At the DFT (PBE) level, BaTaO₃ in Pm3̄m, #221 shows an average volume per atom of 13.9 Å3/atom.
At the HSE06@PBE level, W4SSe7 in P3m1 shows a computed minimum vertical band gap of 1.480 eV.
At the DFT-LDA level, Al2Ge2O5 in P-3m1 shows an average volume per atom of 10.6 Å3/atom.
At the WC level, CoPdSi₂ in P2₁, #4 (biaxially strained by +2% in the (001) plane) shows a mean density of states in a window of roughly ±0.2 eV centred on E_F of 0.425 states/eV per atom.